DFT-r2SCAN predicts that a (10-10)-oriented hexagonal NiSe surface in P63/mmc (t_film = 15.8 Å) has an average nearest-neighbor distance ⟨dNN⟩ of 2.458 Å, a height difference between the highest and lowest nuclei in the film of 14.68 Å and a minimum atomic pair distance r_min of 2.439 Å.
DFT-PBEsol predicts that a (11-20)-oriented InGa2PAs2 surface in P3m1 (t_film = 6.1 Å) has an average nearest-neighbor distance ⟨dNN⟩ of 2.426 Å, a height difference between the highest and lowest nuclei in the film of 4.881 Å and a minimum atomic pair distance r_min of 2.323 Å.
DFT-PBEsol gives a (11-20)-oriented InGaTe2 surface in R-3m (t_film = 4.2 Å) an average nearest-neighbor distance ⟨dNN⟩ of 2.789 Å, a height difference between the highest and lowest nuclei in the film of 2.628 Å and a minimum atomic pair distance r_min of 2.666 Å.
DFT-PBEsol predicts that a (11-20)-oriented ScInN2 surface in R-3m (t_film = 8.1 Å) has an average nearest-neighbor distance ⟨dNN⟩ of 2.170 Å, a height difference between the highest and lowest nuclei in the film of 6.450 Å and a minimum atomic pair distance r_min of 2.068 Å.
rev-vdW-DF2 gives a sheet of 1T-PtS2 in P-3m1 (3 layers) an average nearest-neighbor distance ⟨dNN⟩ of 2.400 Å, a thickness d from the bottommost to the topmost atom of 12.32 Å and an average spacing between adjacent layers of 4.924 Å.
DFT-r2SCAN gives a (100)-oriented ScIn2N3 surface in Cmc21 (t_film = 10.7 Å) an average nearest-neighbor distance ⟨dNN⟩ of 2.095 Å, a height difference between the highest and lowest nuclei in the film of 8.762 Å and a minimum atomic pair distance r_min of 2.060 Å.
DFT-PBEsol predicts that a (010)-oriented monoclinic Cu2SnS3 surface (t_film = 11.4 Å) has an average nearest-neighbor distance ⟨dNN⟩ of 2.283 Å, a height difference between the highest and lowest nuclei in the film of 9.886 Å and a minimum atomic pair distance r_min of 2.200 Å.
DFT-PBE gives a (11-20)-oriented CuInTe2 surface in P3m1 (t_film = 4.4 Å) an average nearest-neighbor distance ⟨dNN⟩ of 2.589 Å, a height difference between the highest and lowest nuclei in the film of 2.736 Å and a minimum atomic pair distance r_min of 2.523 Å.
DFT-PBEsol predicts that a (010)-oriented In3GaAlP5 surface in Imm2 (t_film = 6.0 Å) has an average nearest-neighbor distance ⟨dNN⟩ of 2.434 Å, a height difference between the highest and lowest nuclei in the film of 4.621 Å and a minimum atomic pair distance r_min of 2.356 Å.
DFT-PBEsol predicts that a (110)-oriented bcc Fe surface (t_film = 7.9 Å) has an average nearest-neighbor distance ⟨dNN⟩ of 2.411 Å, a height difference between the highest and lowest nuclei in the film of 5.912 Å and a minimum atomic pair distance r_min of 2.411 Å.
r2SCAN+D3(BJ) predicts that a two-dimensional structure of InTe in P63/mmc (number of layers: 3) has an average nearest-neighbor distance ⟨dNN⟩ of 2.813 Å, a thickness d from the bottommost to the topmost atom of 23.48 Å and an average spacing between adjacent layers of 8.969 Å.
DFT-PBE predicts that a (100)-oriented Ga3PAsSb surface in Imm2 (t_film = 6.2 Å) has an average nearest-neighbor distance ⟨dNN⟩ of 2.474 Å, a height difference between the highest and lowest nuclei in the film of 4.915 Å and a minimum atomic pair distance r_min of 2.386 Å.